DFT results

amorphous In-Ga oxide (In:Ga = 2:1), O atom (bonded to 3 In and 1 Ga at 1.90 to 2.32 Å), defect-free, quenched sample 3; r2SCAN meta-GGA (remark: such values missed their lab check; a learned potential made the glass; the sign means little, as η is near 1); ¹⁷O QCC (C_Q) -1.91 MHz; EFG tensor asymmetry 0.94
SnO₂(110) (rutile), hydroxylated, with 4.7 terminal OH/nm² and 4.7 bridging OH/nm², C atom (in C2H6GaO; bonded to 3 H and C) of the adsorbed product of the step O-GaEt2* + H2O → O-GaEt(OH)* + C2H6 (earlier: GaEt3 binds at O-H and loses Et as C2H6), at a coverage of 0.78/nm²; HSE06 ΔSCF on r²SCAN+rVV10 geometries (remark: its lab check passed, but had no case like this; the product may have lower forms); C 1s core-level binding energy (CLBE, from the surface's pre-adsorption vacuum level, aligned to one measured peak) 289.82 eV
interstitial H near the interface of SiO2 on Si0.5Ge0.5(001) strained to Si, 5.4 Å into the amorphous SiO2 from interface 1, bonded to 1 O at charge +1, bonded to 1 Si at charge -1; TASK (remark: one site in one model; one charge is only metastable; its depth differs with its charge; the same calculation in HSE06 missed its lab check); energy of the 0/-1 transition level relative to the valence-band edge of Si₀.₅Ge₀.₅ -0.18 eV
AlAs [F-43m], in uniaxial strain normal to (111), lateral lattice held; r2SCAN meta-GGA; true tensile stress at 16.5% strain 14.7 GPa; true tensile stress at 18% strain 14.6 GPa; true tensile stress at 21% strain 13.3 GPa